Simulation summary

* Na₂MnTiS₄ (space group No. 10): DFT-r2SCAN mean onsite force constant of the sodium atoms 40 N/m, mean onsite force constant of the manganese atoms 85 N/m, mean onsite force constant of the titanium atoms 103 N/m, mean onsite force constant of the sulfur atoms 100 N/m
* Sr₂InTaO₆ (space group No. 225): DFT-r2SCAN (remark: has imaginary modes) lowest phonon frequency ω_min (imaginary shown as negative) -168 cm^-1, maximum phonon frequency 877 cm^-1
* SrBe₃O₄ (space group No. 190): DFT-r2SCAN vibrational Helmholtz free energy at 50 K 98 meV atom⁻¹, vibrational Helmholtz free energy at 100 K 97 meV atom⁻¹, vibrational Helmholtz free energy at 200 K 91 meV atom⁻¹, vibrational Helmholtz free energy at 298 K 80 meV atom⁻¹, vibrational Helmholtz free energy at 600 K 18 meV atom⁻¹, vibrational Helmholtz free energy at 1000 K -117 meV atom⁻¹
* KSe₃ (space group No. 5): r2SCAN+rVV10 and r2SCAN elastic stiffness C11 26.7 GPa, elastic stiffness C12 3.3 GPa, elastic stiffness C13 12.5 GPa, elastic stiffness C22 34.0 GPa, elastic stiffness C23 10.1 GPa, elastic stiffness C33 27.9 GPa
* dimanganese arsenide (space group No. 129): DFT-r2SCAN maximum phonon frequency 267 cm^-1, phonon band centre 159 cm^-1, TD derived from the average phonon frequency 305 K, largest phonon band gap 0 cm^-1, zero-point energy 29.6 meV atom⁻¹, specific heat cv at 298 K 0.384 J/(g K)
* magnesium orthotellurate (space group No. 146): DFT-r2SCAN mean phonon frequency ⟨ω⟩ for Mg atoms 327 cm^-1, mean phonon frequency ⟨ω⟩ for Te atoms 267 cm^-1, mean phonon frequency ⟨ω⟩ for O atoms 477 cm^-1
* AlTi4N3 (space group P63/mmc), electrons: HSE06 with spin–orbit coupling Seebeck coefficient α for a doping density of 1e+18/cm³ at 900 K -33 uV/K, Seebeck coefficient α for a doping density of 1e+19/cm³ at 900 K -33 uV/K, Seebeck coefficient α for a doping density of 1e+20/cm³ at 900 K -35 uV/K, Seebeck coefficient α for a doping density of 1e+21/cm³ at 900 K -53 uV/K
* NiInGaO4 (space group Imma): r2SCAN+U and HSE06 εs 10
* cubic cesium strontium chloride, free carriers (electrons): r2SCAN with spin–orbit coupling Seebeck coefficient α for a doping density of 1e+18/cm³ at 600 K -472 uV/K, Seebeck coefficient α for a doping density of 1e+19/cm³ at 600 K -278 uV/K, Seebeck coefficient α for a doping density of 1e+20/cm³ at 600 K -110 uV/K
* LiGaI₃ (space group No. 11): r2SCAN+rVV10 mean onsite force constant of the lithium atoms 15 N/m, mean onsite force constant of the gallium atoms 138 N/m, mean onsite force constant of the iodine atoms 57 N/m
* Ag₂CdSnSe₂S₂ (space group No. 42), hole transport: HSE06 with spin–orbit coupling maximum PF/τ at 300 K with a Seebeck coefficient of at least 100 μV/K in magnitude 7.8 ×10¹⁰ W/(m K² s)
* BaPdWO₆ (space group No. 149), 600 K: DFT-r2SCAN phonon frequency below which 50% of the heat is carried 52 cm^-1, phonon frequency below which 90% of the heat is carried 208 cm^-1
* Ag₂Ga₂TeSe₃ (space group No. 5), 300 K: r2SCAN+rVV10 3rd-order/2nd-order force ratio in percent for thermal displacements with classical statistics 23, 4ph percentage of the scattering rate of heat-carrying modes 28, percentage contribution of tunneling to thermal conductivity 19
* LaLuO3 (space group R-3c), electrons: r2SCAN with spin–orbit coupling (remark: The electrons are so heavy that they may hop rather than move in bands, which the calculation assumes) Seebeck coefficient α for a doping density of 1e+18/cm³ at 900 K -899 uV/K, Seebeck coefficient α for a doping density of 1e+19/cm³ at 900 K -700 uV/K, Seebeck coefficient α for a doping density of 1e+20/cm³ at 900 K -502 uV/K, Seebeck coefficient α for a doping density of 1e+21/cm³ at 900 K -303 uV/K
* RbNbO3 (space group P-1): DFT-r2SCAN root-mean-square displacement of oxygen atoms along a at 298 K 0.110 angstrom, RMS atomic displacement (O, b axis, 298 K) 0.120 angstrom, root mean square atomic displacement (O, ∥ c, 298 K) 0.116 angstrom
* CaCrP2O7 (space group P-1): r2SCAN+U vibrational Helmholtz free energy at 50 K 90 meV atom⁻¹, vibrational Helmholtz free energy at 100 K 89 meV atom⁻¹, vibrational Helmholtz free energy at 200 K 81 meV atom⁻¹, vibrational Helmholtz free energy at 298 K 67 meV atom⁻¹, vibrational Helmholtz free energy at 600 K -7 meV atom⁻¹, vibrational Helmholtz free energy at 1000 K -157 meV atom⁻¹
* LaOS (space group No. 64), 600 K: DFT-r2SCAN 3rd-order/2nd-order force ratio in percent for thermal displacements with classical statistics 23, 4ph percentage of the scattering rate of heat-carrying modes 9, percentage contribution of tunneling to thermal conductivity 11
* zinc tantalate (space group No. 60), 300 K: DFT-r2SCAN a-axis phonon thermal conductivity κph 3.1 W/m-K, lattice thermal conductivity κl in the b direction 2.4 W/m-K, lattice thermal conductivity along the c axis 4.0 W/m-K
* LiScSiO₄ (space group No. 62), hole transport: r2SCAN with spin–orbit coupling Seebeck coefficient α for a doping density of 1e+18/cm³ at 300 K 762 uV/K, Seebeck coefficient α for a doping density of 1e+19/cm³ at 300 K 563 uV/K, Seebeck coefficient α for a doping density of 1e+20/cm³ at 300 K 365 uV/K, Seebeck coefficient α for a doping density of 1e+21/cm³ at 300 K 166 uV/K
* cesium hexachlororuthenate (space group No. 225): r2SCAN+rVV10 and HSE06 wavenumber of the most intense infrared band 318 cm^-1, maximum IR mode intensity 757 km/mol, total infrared absorption intensity 926 km/mol, maximum polar LO phonon wavenumber 342 cm^-1
* CaCuScSe₃ (space group No. 11), free carriers (electrons): HSE06 with spin–orbit coupling Seebeck coefficient α for a doping density of 1e+18/cm³ at 900 K -585 uV/K, Seebeck coefficient α for a doping density of 1e+19/cm³ at 900 K -392 uV/K, Seebeck coefficient α for a doping density of 1e+20/cm³ at 900 K -196 uV/K, Seebeck coefficient α for a doping density of 1e+21/cm³ at 900 K -51 uV/K
* pyrochlore gadolinium iridate: DFT-r2SCAN minimum Ir–O interatomic distance 2.01 angstrom, minimum Gd–O interatomic distance 2.22 angstrom
* Cs₄Pa₃O₁₀ (space group No. 139): DFT-r2SCAN (remark: without LO-TO splitting) highest phonon wavenumber at q = 0 (without LO–TO splitting) 628 cm^-1
* FeGaIrO₆ (space group No. 163), 600 K: r2SCAN+U intragranular κ_lat along the a axis (grain size 100 nm) 2.6 W/m-K, b-axis κph within one 100 nm crystallite 2.6 W/m-K, lattice thermal conductivity along the c axis within a single 100 nm grain 2.2 W/m-K
* Ag₂GeS₃ (space group No. 44): HSE06 with spin–orbit coupling intrinsic carrier density at 600 K 1.5e+16 cm⁻³, intrinsic carrier density at 900 K 4.2e+17 cm⁻³
* calcium hexafluoroarsenate (space group No. 115), hole transport: HSE06 with spin–orbit coupling (remark: The holes are so heavy that they may hop rather than move in bands, which the calculation assumes) Seebeck coefficient α for a doping density of 1e+18/cm³ at 900 K 884 uV/K, Seebeck coefficient α for a doping density of 1e+19/cm³ at 900 K 685 uV/K, Seebeck coefficient α for a doping density of 1e+20/cm³ at 900 K 487 uV/K, Seebeck coefficient α for a doping density of 1e+21/cm³ at 900 K 289 uV/K
* MnSn(PO4)2 (space group P21/m), at 300 K: r2SCAN+U a-axis phonon thermal conductivity κph 5.6 W/m-K, lattice thermal conductivity κl in the b direction 5.7 W/m-K, lattice thermal conductivity along the c axis 4.5 W/m-K
* CaSc₂TiO₆ (space group No. 146): DFT-r2SCAN specific heat cv at 298 K 0.697 J/(g K)
* Gd2SiO4Te (space group Pbcm): DFT-r2SCAN root-mean-square displacement of oxygen atoms along a at 298 K 0.078 angstrom, RMS atomic displacement (O, b axis, 298 K) 0.081 angstrom, root mean square atomic displacement (O, ∥ c, 298 K) 0.081 angstrom, root-mean-square displacement of tellurium atoms along a at 298 K 0.074 angstrom, RMS atomic displacement (Te, b axis, 298 K) 0.092 angstrom, root mean square atomic displacement (Te, ∥ c, 298 K) 0.085 angstrom
* Sr₅Bi₂OS (space group No. 123): r2SCAN and r2SCAN+rVV10 (remark: has imaginary modes) high-frequency dielectric constant 6.99, refractive index n 2.64, optical birefringence 0.110, sub-bandgap reflectance 0.204, electronic polarisability 44.5 Å³ per formula unit, maximum polar LO phonon wavenumber 358 cm^-1
* 2H-molybdenum diselenide: DFT-r2SCAN slope of the CB edge energy vs. temperature at T = 300 K in a fixed cell -0.20 meV/K, zero-point shift ΔE_CBM excluding lattice expansion -30 meV, phonon-induced CBM shift at T = 300 K in a fixed cell -69 meV
* Ba₄Bi₂O (space group No. 107): DFT-r2SCAN powder SHG coefficient 26.5 pm/V, d_max for E(2ω) ∥ E(ω) 49.0 pm/V, Miller δ 0.055 pm/V